First-principles data

Crystal & Space group & Functional & Mean hole mass [mₑ] \\
\hline
CaCsI$_{3}$ & #140 & r2SCAN+rVV10, averaged at 300 K & 1.79 \\
CdSbAsO$_{6}$ & #149 & r2SCAN, averaged at 300 K & 4.47 \\
1T-SnSe$_{2}$ & #164 & r2SCAN+rVV10, averaged at 300 K & 0.88 \\
Mn$_{2}$Ba$_{2}$SbPF$_{2}$ & #99 & r2SCAN, averaged at 300 K & 0.56 \\
BiCl & #12 & PBE+D3, averaged at 300 K & 0.31 \\
Au$_{3}$TeI & #11 & r2SCAN+rVV10, averaged at 300 K & 0.24 \\
Hf$_{2}$GaSr$_{2}$N$_{5}$ & #156 & r2SCAN+rVV10, averaged at 300 K & 0.80 \\
CuLuBaSe$_{3}$ & #63 & PBE, averaged at 300 K & 0.686 \\